Calculated properties

We ran TPSS on rhombohedral B3N2As in R32, #155 (remark: doubtful: it includes the strain energy of another functional's geometry) and found that its formation energy is -0.5 eV/atom.
When orthorhombic K2PtS2 in Cmc2_1, #36 is calculated with r²SCAN+SOC, the formation energy is -1.1 eV/atom.
We ran DFT-r2SCAN on hexagonal KAuI2 in P6_3/mmc, #194 and found that its formation energy is -0.9 eV/atom.
We ran DFT-PBEsol on Cu2TlAlSe4 in I-42m and found that its formation energy is -0.4 eV/atom.